Computed values

ZnSnBr6, sheet, +2% biaxial strain in its plane / hybrid DFT (HSE06) / valence band maximum below the vacuum level: 8.05 eV